Within r2SCAN meta-GGA, Sr2W2N5 [C2/m] is found to have a net magnetization of 0.00 μ_B/atom. Within r2SCAN+rVV10, BiSn₂Te [R3̄m] is found to have a net magnetization of 0.00 μ_B/atom. Within DFT-LDA, Pd₃Li₄ [I4/mmm] is found to have a net magnetization of 0.00 μ_B/atom. Hg₂MgSe₃ [Cc] was studied in HSE06 hybrid DFT, where its net magnetization equals 0.00 μ_B/atom. Within HSE06+D3, GaAsS₃ [Cmc2₁] is found to have a net magnetization of 0.00 μ_B/atom. Ni₃MgSi₂ [Imma] was studied in r2SCAN meta-GGA, where its net magnetization equals 0.00 μ_B/atom. LaIrSn [P-62m] was studied in r2SCAN meta-GGA, where its net magnetization equals 0.00 μ_B/atom. In2SnS [I-42d] was studied in HSE06+D3, where its net magnetization equals 0.00 μ_B/atom.